| Crystal | Space group | System | Functional | E_surf [J m-2] |
|---|---|---|---|---|
| BaPtSi₃ (100) | #107 | film 4.4 angstroms in thickness | SevenNet-l3i5 (machine-learned potential) | 0.55 |